crystal & space group & case & method & remark & result \\
\hline
second intermediate in the aqueous cleavage of the Si-Si bond of Si(OH)-Si at a corner of a ten-atom cage cut from silicon and capped with H, as on a (111) face (a cluster model of silicon) by water (helped by H3PO4) & - & 3 further explicit waters, etchant at 1 mol/L, associative path; at this point: with the bond broken and a new group on the center & ωB97M-V/SMD//B3LYP-D4 & - & intrinsic atomic orbital partial charge on the central silicon atom 1.11 e; IAO-derived partial atomic charge on the Si being displaced -0.28 e \\
adlayer of CN on the Al termination of NiAl(100) & - & 1.0 nm² cell & r²SCAN+rVV10//rev-vdW-DF2 & not checked against measurements & coverage-dependent average formation energy per adsorbate, θ = 9.0 nm⁻², relative to CH4, NH3 and H2 in the gas phase 2.43 eV \\
InMe3 adsorbed on InP(100)-(2×2), ending in P dimers with one H each & - & coverage 0.72 per nm², intact & r²SCAN+rVV10 & at best metastable, as a reacted form is lower in r2SCAN+rVV10 & minimum In-P distance between adsorbate In and surface P 2.74 Å; largest In-C bond length change upon adsorption 0.055 Å \\
In-Ga-Zn oxide (amorphous, 3:2:1 metal atomic ratio) & - & In atom (bonded to 6 O; 3.35 Å from the defect) at interstitial H (charge +1; as a hydroxyl; nearest metals Zn at 2.4 Å, Ga at 2.5 Å, Zn at 2.5 Å, In at 2.9 Å and In at 3.1 Å) & DFT (r2SCAN) & not checked against measurements; a learned potential made the glass; without the cell's charged background, about 0.2 eV higher per unit of positive charge; with the core hole its sign may differ & initial-state In 1s core-level shift (CLS) from the mean In binding energy in the defect-free film -0.65 eV; initial-state contribution to the In 1s binding energy shift, referenced to the same atom with no defect present 0.03 eV \\
single Au adatom on Mo(110) with both in-plane lattice constants reduced by 1.5% & - & - & r²SCAN+rVV10 & - & d(ad–Mo), shortest, most stable site 2.67 Å; height above the topmost atom of the clean surface at the most stable adsorption site 2.12 Å; Bader charge in the most favourable adsorption site -0.55 e; absolute Hirshfeld spin moment of the adatom at its most stable site 0.00 Bohr magnetons \\
c-silicon & - & Fe_i-C_Si, net spin 3 μB at charge +1 and 2 μB at charge 0, in a metastable form at charge 0 & DFT (r2SCAN) & the pair isn't bound at some charges; from an extrapolated curve; such barriers missed their lab check, and real ones can be far lower & classical thermal barrier for hole capture from the 1D configuration-coordinate model, starting charge state 0 0.26 eV \\
AlMe2(OiPr) adsorbed on α-cristobalite SiO2(101) with 4.9 F per nm² & - & coverage 0.61 per nm², intact & ωB97M-V//r²SCAN+rVV10 & not checked against measurements; counts from the monomer, though the vapour can be largely dimers & electronic adsorption energy ΔE_ads, exothermic negative -1.39 eV \\
(Zn, Ge) co-doped layered hexagonal GaN with 8.33% Zn and 8.33% Ge on the cation sites, layers held flat & - & stress-free, one quasi-random Ga40Zn4Ge4N48 cell & r²SCAN+rVV10 & the same calculation in HSE06 missed its lab check & theoretical electronic band gap (counting any defect levels) 1.60 eV \\
In-for-Zr substitution in amorphous Cu50Zr50 & - & mean over sites & RPBE on r²SCAN geometries & not checked against measurements; a learned potential made the glass; only 1 site gave a value; sites were chosen for an easy hop of the host's atom & binding energy with an adjacent zirconium vacancy, positive when binding is favorable 0.04 eV; migration barrier into a neighboring Zr vacancy 0.41 eV \\
Mo2C (dimolybdenum carbide) & Pbcn, No. 60 & Na dissolved, rich limits set by the pure elements or spontaneous vacancies, ignoring other compounds & PBEsol on r²SCAN geometries & the same calculation in r2SCAN missed its lab check & Q (V_Mo mechanism, equilibrium, Mo-rich, from the most stable site) 5.69 eV; equilibrium activation energy Q for diffusion via Mo vacancies in the C-rich limit, measured from its lowest-energy site 5.39 eV \\
InGaZnO4 (IGZO) & P2/m, No. 10 & v_O-Zn_Ga, Ga and Zn ordered in rows, charge 0, spin 1/2, on the O site with 2 Ga and 2 Zn at a mean 1.99 Å, about Cs symmetry, nucleus: Ga with 5 O at 1.86 to 2.17 Å, 3.35 Å from the atom with the most spin, mean of 2 alike & hybrid DFT (HSE06) & this charge is never the stable one; the isotropic part lacks core polarization & isotropic hyperfine parameter a(⁶⁹Ga) 30.0 MHz; axial hyperfine coupling constant b of ⁶⁹Ga (with A∥ = a + 2b) 0.82 MHz \\
α-Al2O3 & R-3c & Mn on Al's site, charge 0, spin 2, about C1 symmetry, nucleus: O with 3 Al at 1.87 to 2.00 Å and 1 Mn at 1.88 Å, 1.88 Å from the atom with the most spin & PBEsol on HSE06 geometries & the sign means little, as η is near 1 & nuclear quadrupole coupling constant of ¹⁷O 2.67 MHz \\
reaction Ni(CH2CHCH2)(Cp)* → Ni(CH2CHCH2)* + (Cp)* on Si-terminated NiSi2(111) precovered with 15.6 Ni per nm² & - & 1.15 nm² cell & harmonic transition-state theory on r²SCAN+rVV10//rev-vdW-DF2 & the same calculation in rev-vdW-DF2 missed its lab check on clean surfaces' barriers; close to its periodic image, so may depend on the cell's size; may be too fast, as any rise to the separated fragments isn't counted & log10 kf(200 °C) in s⁻¹ 10.2; log10 kf(300 °C) in s⁻¹ 10.8; log10 kf(400 °C) in s⁻¹ 11.2; log10 of the reactive sticking coefficient at 300 °C 0.0 \\
O vacancy with extra H near the As-terminated In0.5Ga0.5As(001)/Al2O3 interface & - & 1.8 Å into the amorphous Al2O3 from interface 1, the upper As-terminated (001) face of In0.5Ga0.5As against Al2O3 & hybrid DFT (HSE06) & one site in one model & net spin magnetic moment in charge state +1 0.00 Bohr magnetons; minimum bond length at the H atom (H–Al bond), charge state +1 1.685 Å; IAO charge of the H atom, charge state +1 -0.22 e \\
Ru(CH2CHCHCH2)(CO)3 adsorbed on Ru(0001) precovered with 1.9 CH2CHCHCH2 per nm² & - & 1.59 nm² cell & rev-vdW-DF2 & a ligand is bound by another atom than usual & q_Bader(ads) -1.38 e; adsorbate-induced work function change 0.20 eV; wavenumber of the stiffest harmonic adsorbate mode 3109 cm-1 \\
H_i near the interfaces of the ZrO2/SiO2/Si(001) stack & - & 0.7 Å into the amorphous SiO2 from interface 1, the upper (001) face of Si against SiO2, bonded to 2 Si at charge +1, bonded to 1 Zr at charge -1 & TASK & one site in one model; a metastable level in HSE06; its rebonding leaves an atom further out short of a bond; its depth differs with its charge; the same calculation in HSE06 missed its lab check & (+1/0) charge transition level above the Si VBM 0.82 eV \\
β-gallium oxide & C2/m, No. 12 & O_i-Ti_Ga, charge 0, spin 1/2, on the Ga site with 6 O at a mean 2.00 Å, about C1 symmetry & DD-PBE0 on HSE06 geometries & this charge is never the stable one & spin population summed over all Ga atoms -0.02 electrons; spin population summed over all O atoms 1.05 electrons; spin population summed over all Ti atoms -0.03 electrons \\
rhombohedral LaAlO3 & R-3c & interstitial N & DD-RSH-CAM & the guest may have taken a host atom's site & closest nitrogen–aluminum distance, charge state -3 1.89 Å \\
zincblende boron phosphide & F-43m, No. 216 & La_B defect, charge +1, 1 unpaired electron, La relaxed off the site, no free-carrier scattering, 1e20 defects/cm³ & PBEsol (partly with r²SCAN force constants) + T-matrix and Boltzmann transport & the same calculation in r2SCAN missed its lab check on dopants that give free carriers; leaves out scattering by the defect's spin or reorientation; rough, as its electronic state depends on the k-points; sensitive to a small gap between the defect's levels & average defect scattering rate of 1.5 THz phonons from the force-constant difference alone 0.51 ns⁻¹; average defect scattering rate of 2 THz phonons from the force-constant difference alone 2.0 ns⁻¹; average defect scattering rate of 3 THz phonons from the force-constant difference alone 30 ns⁻¹; average defect scattering rate of 4 THz phonons from the force-constant difference alone 300 ns⁻¹; average defect scattering rate of 6 THz phonons from the force-constant difference alone 160 ns⁻¹; average defect scattering rate of 8 THz phonons from the force-constant difference alone 150 ns⁻¹ \\
amorphous indium-gallium oxide (1:1 In:Ga) & - & O atom (bonded to 3 In; 3.47 Å from the defect) at an O vacancy with one H 2.4 Å away (charge -1; as H on metal; the missing O was bonded to 1 In and 2 Ga; the metals nearest to the vacant site are Ga at 1.3 Å, In at 1.9 Å, Ga at 2.2 Å, Ga at 3.6 Å and In at 3.6 Å) & DFT (r2SCAN) & such values missed their lab check; a learned potential made the glass; metals trap two of the electrons, and in HSE06 such forms are almost never as stable as charge +1 & ¹⁷O C_Q 5.10 MHz; quadrupole asymmetry parameter η 0.37 \\
SiC (silicon carbide) & F-43m, No. 216 & boron interstitial at the C-core 90-degree Shockley partial, Burgers vector 1/6⟨112⟩, line along ⟨110⟩, glide plane (111), core structure: glide set, with the double-period reconstruction, one defect per 12.3 Å of line & DFT (r2SCAN) & this method missed its lab check in Si & defect–dislocation binding energy at EF = EV + 0.52 eV, positive for attraction 3.99 eV; defect–dislocation binding energy at EF = EV + 1.72 eV, positive for attraction 6.14 eV \\
SiBr3CH3* → SiBr2CH3* + Br* step on ZrSi2(021) with Si termination and axes c < a < b & - & - & harmonic transition-state theory on RPBE//rev-vdW-DF2 & the saddle is mainly another motion than the bond's breaking & log10 kb (s⁻¹ per site, unit coverages) at 300 °C -3.2; log10 of the reactive sticking coefficient at 300 °C -12.6 \\
product complex of the vapor-phase ligand redistribution TiHI3 + AlH3 → TiH2I2 + AlH2I & - & singlet & ωB97X-D3(BJ) & - & Al–I separation for the bond created by the reaction 2.56 Å; MBO(Al–I) for the bond formed during the reaction 0.78 \\
polar orthorhombic (Pca21) HfO2 with Sc on 6.25% of the cation sites and V on 6.25% of the cation sites & - & stress-free, one quasi-random Hf28Sc2V2O64 cell, uniform polarization reversal with oxygen crossing the cation planes, through Pbcm & DFT (r2SCAN) & not checked against measurements & transition-state energy for polarization switching, relative to the initial polar state 151.7 meV per formula unit; energy of the switched state relative to the initial state, with the dopant sites unchanged 2.0 meV per formula unit; Ps along c (ΔP/2) 81.3 μC cm⁻² \\